Simulation summary

ordered CdIn<sub>3</sub>SnAs<sub>0.5</sub>P<sub>4.5</sub> [C2]; r2SCAN+rVV10; volume per atom: 25.6 Å³ per atom